{"compound": "OH-terminated amorphous SiO2 (4.1 OH nm⁻²)", "system": "reaction Ru(chd)(CO)3 → Ru(chd)(CO)2* + CO (Ru(chd)(CO)3 = tricarbonyl(1,3-cyclohexadiene)ruthenium) at a full inhibitor layer of acetic acid (bound by AcOH + OH* → C2H3O2* + H2O; 3.4 per nm²), less one molecule per cell,, 1.45 nm² cell, gas at 10 Pa", "method": "transition-state theory on optB88-vdW//r2SCAN+rVV10", "remark": "not checked against measurements; one patch of a glass that a learned potential made; the slab has a lower form; with estimated vibrations", "log10 of the site-normalised net rate (s⁻¹) at 150 °C, parallel reactions not considered": -8.1, "log10 of the site-normalised net rate (s⁻¹) at 250 °C, parallel reactions not considered": -6.6, "log10 of the site-normalised net rate (s⁻¹) at 350 °C, parallel reactions not considered": -5.5}
{"compound": "clean (0001) facet of Ru", "system": "reaction Ru(tmm)(CO)3 → Ru(tmm)(CO)3* (between the inhibitors; Ru(tmm)(CO)3 = tricarbonyl(trimethylenemethane)ruthenium) at a full inhibitor layer of (dimethylamino)trimethylsilane (bound by SiMe3(NMe2) → SiC5H14N* + ½ H2; 1.9 per nm²), 1.57 nm² cell, gas at 10 Pa", "method": "transition-state theory on r2SCAN+rVV10", "remark": "not checked against measurements; from a constrained structure, not a true saddle; the inhibitors move aside, over an unknown barrier; the top may be a constrained point on the way into the layer; with estimated vibrations", "log10 of the site-normalised net rate (s⁻¹) at 150 °C, parallel reactions not considered": -12.5, "log10 of the site-normalised net rate (s⁻¹) at 250 °C, parallel reactions not considered": -10.4, "log10 of the site-normalised net rate (s⁻¹) at 350 °C, parallel reactions not considered": -9.0}
{"compound": "hydroxylated m-ZrO2(-111) surface (4.5 bridging OH/nm²)", "system": "reaction MoOCl4 → MoOCl3* + Cl*, 1.33 nm² cell, gas at 10 Pa", "method": "transition-state theory on HSE06-D3(BJ)//r2SCAN+rVV10", "remark": "r2SCAN+rVV10 missed its lab check on sticking probabilities; includes a rearrangement of the surface; other bonds change too; the product can fall back, so it assumes a further step that takes 1 s; with estimated vibrations", "log10 of the site-normalised net rate (s⁻¹) at 150 °C, parallel reactions not considered": 1.9, "log10 of the site-normalised net rate (s⁻¹) at 250 °C, parallel reactions not considered": 1.9, "log10 of the site-normalised net rate (s⁻¹) at 350 °C, parallel reactions not considered": 1.6, "log10 of the site-normalised net rate (s⁻¹) at 450 °C, parallel reactions not considered": 1.3}
{"compound": "OH-terminated amorphous HfO2 (6.7 OH nm⁻²)", "system": "reaction O-H* + Hf(NEtMe)4 → O-Hf(NEtMe)3* + HNEtMe (Hf(NEtMe)4 = tetrakis(ethylmethylamido)hafnium) at a full inhibitor layer of butanethiol (bound by BuSH + OH* → C4H9S* + H2O; 3.3 per nm²), 1.19 nm² cell, gas at 10 Pa", "method": "transition-state theory on optB88-vdW//r2SCAN+rVV10", "remark": "not checked against measurements; a surface atom is drawn up, over an unknown barrier; from a constrained structure, not a true saddle; one patch of a glass that a learned potential made; the separated products may be too high; with estimated vibrations", "log10 of the site-normalised net rate (s⁻¹) at 150 °C, parallel reactions not considered": -10.9, "log10 of the site-normalised net rate (s⁻¹) at 250 °C, parallel reactions not considered": -10.2, "log10 of the site-normalised net rate (s⁻¹) at 350 °C, parallel reactions not considered": -9.8}
{"compound": "amorphous Al2O3 with 7.2 OH per nm²", "system": "reaction O-H* + Mo(NMe2)4 → O-Mo(NMe2)3* + HNMe2 (Mo(NMe2)4 = tetrakis(dimethylamido)molybdenum) at a full inhibitor layer of aniline (bound by aniline + OH* → C6H6N* + H2O; 4.5 per nm²), 1.11 nm² cell, gas at 10 Pa", "method": "transition-state theory on rev-vdW-DF2//r2SCAN+rVV10", "remark": "not checked against measurements; from a constrained structure, not a true saddle; its electronic state is in doubt; one patch of a glass that a learned potential made; other bonds change too; the final products' energy is unknown; the slab has a lower form; with estimated vibrations", "log10 of the site-normalised net rate (s⁻¹) at 150 °C, parallel reactions not considered": -134.1, "log10 of the site-normalised net rate (s⁻¹) at 250 °C, parallel reactions not considered": -109.5, "log10 of the site-normalised net rate (s⁻¹) at 350 °C, parallel reactions not considered": -92.8}
{"compound": "clean (110) facet of W", "system": "reaction Hf(NMe2)4 → C8H23HfN4* + H* (by C-H scission; Hf(NMe2)4 = tetrakis(dimethylamido)hafnium) at a full inhibitor layer of 1,2,4-triazole (bound by triazole → C2H3N3*; 2.7 per nm²), 1.48 nm² cell, gas at 10 Pa", "method": "transition-state theory on optB88-vdW//r2SCAN+rVV10", "remark": "not checked against measurements; assumes that the H is carried off; with estimated vibrations", "log10 of the site-normalised net rate (s⁻¹) at 150 °C, parallel reactions not considered": 4.1, "log10 of the site-normalised net rate (s⁻¹) at 250 °C, parallel reactions not considered": 4.1, "log10 of the site-normalised net rate (s⁻¹) at 350 °C, parallel reactions not considered": 3.7}
{"compound": "clean (111) facet of Cu", "system": "reaction Ru(EtCp)2 → Ru(EtCp)* + EtCp* (Ru(EtCp)2 = bis(ethylcyclopentadienyl)ruthenium) at a full inhibitor layer of 1-hexyne (bound by BuCCH → C6H9* + ½ H2; 6.1 per nm²), 1.48 nm² cell, gas at 10 Pa", "method": "transition-state theory on rev-vdW-DF2//r2SCAN+rVV10", "remark": "not checked against measurements; a structure isn't fully relaxed; a surface atom is drawn up, over an unknown barrier; from a constrained structure, not a true saddle; its electronic state is in doubt; the final products' energy is unknown; with estimated vibrations", "log10 of the site-normalised net rate (s⁻¹) at 150 °C, parallel reactions not considered": -65.2, "log10 of the site-normalised net rate (s⁻¹) at 250 °C, parallel reactions not considered": -52.9, "log10 of the site-normalised net rate (s⁻¹) at 350 °C, parallel reactions not considered": -44.4}
{"compound": "TiN (100), bare", "system": "reaction Mo(PhEt)2 → C16H19Mo* + H* (by C-H scission, on the surface's metal atoms; Mo(PhEt)2 = bis(ethylbenzene)molybdenum) at a full inhibitor layer of butanethiol (bound by BuSH → C4H9S* + ½ H2; 5.6 per nm²), less one molecule per cell,, 1.78 nm² cell, gas at 10 Pa", "method": "transition-state theory on rev-vdW-DF2//r2SCAN+rVV10", "remark": "not checked against measurements; a structure isn't fully relaxed; from a constrained structure, not a true saddle; its electronic state is in doubt; the final products' energy is unknown; the reference layer relaxed to a lower form; with estimated vibrations", "log10 of the site-normalised net rate (s⁻¹) at 150 °C, parallel reactions not considered": -36.7, "log10 of the site-normalised net rate (s⁻¹) at 250 °C, parallel reactions not considered": -30.0, "log10 of the site-normalised net rate (s⁻¹) at 350 °C, parallel reactions not considered": -25.5}